First-principles data

Q: What does PBEsol give for LaNiO3 (Imma) (+1.5% shear strain between [010] and [001])?
A: The electronic density of states near the Fermi level (within about 0.2 eV) is 0.367 states/eV per atom, the elastic strain energy is 0.595 meV/atom and the τ is 1.161 GPa.

Task: estimate the HSE06 result for In$_{2}$Cu$_{2}$AuPdZr$_{2}$ (P-4m2).
Answer: electronic density of states near the Fermi level (within about 0.2 eV) 0.183 states/eV per atom

Task: estimate the r2SCAN result for Co$_{2}$MoW$_{3}$ (Fmm2).
Answer: electronic density of states near the Fermi level (within about 0.2 eV) 0.819 states/eV per atom, isotropically averaged Drude plasma energy 3.618 eV and orientation-averaged ρλ product 11.13 10⁻¹⁶ Ω m²

Q: What does PBEsol+SOC give for BaCoCu₂O₄ (P4/mmm, #123) (keeping the SrCoCu₂O₄ lattice)?
A: The electronic density of states near the Fermi level (within about 0.2 eV) is 0.678 states/eV per atom, the largest local magnetic moment (spin contribution) is 1.358 μB and the max. abs. orbital moment on a single atom is 0.121 μB.

Q: What does r2SCAN give for Pd$_{2}$Lu$_{2}$Si (Immm) (remark: doubtful)?
A: The electronic density of states near the Fermi level (within about 0.2 eV) is 0.572 states/eV per atom.

Q: What does mBEEF give for Si$_{5}$C (I-4m2) (5 GPa)?
A: The electronic density of states near the Fermi level (within about 0.2 eV) is 0.035 states/eV per atom.

Task: estimate the SCAN result for Al$_{6}$AgIrTi (P4mm) (constrained to the TiIrCuAl$_{6}$ lattice).
Answer: electronic density of states near the Fermi level (within about 0.2 eV) 0.366 states/eV per atom

Q: What does rVV10 give for Ti$_{3}$Te$_{4}$ (R-3m)?
A: The electronic density of states near the Fermi level (within about 0.2 eV) is 1.147 states/eV per atom, the spin polarization near the Fermi level is 72.12 %, the polycrystalline shear modulus in the Voigt-Reuss-Hill approximation is 13.69 GPa, the Hill-averaged Young's modulus is 36.37 GPa, the C$_{11}$ is 65.61 GPa and the C$_{12}$ is 14.55 GPa.